DFT results

GGA-PBE run on tetragonal TiWC2 [#123] finished: density of states N(E) averaged over approximately EF ± 0.2 eV = 0.380 states/eV per atom, Fermi velocity averaged over the Fermi surface = 6.948 10⁵ m/s, VRH shear modulus G = 218.8 GPa, Young's modulus (Voigt–Reuss–Hill average) = 533.8 GPa, second-order elastic constant C11 = 595.4 GPa, second-order elastic constant C12 = 230.3 GPa
GGA-PBEsol run on orthorhombic NbAg [#51], on the lattice of NbRh finished: density of states N(E) averaged over approximately EF ± 0.2 eV = 0.675 states/eV per atom, Fermi velocity averaged over the Fermi surface = 4.792 10⁵ m/s
GGA-PBE run on Pb2GeSn [P3m1] finished: density of states N(E) averaged over approximately EF ± 0.2 eV = 0.591 states/eV per atom, Fermi velocity averaged over the Fermi surface = 6.269 10⁵ m/s
r²SCAN run on rhombohedral TiNbCN [#160], on the lattice of CrNbCN finished: density of states N(E) averaged over approximately EF ± 0.2 eV = 0.341 states/eV per atom